Simulation summary

crystal; space group; case; theory; remark; ionization energy [eV]
UAsTe; P4/nmm; (100) surface, 4.1 Å film; PBEsol+SOC; doubtful; 4.95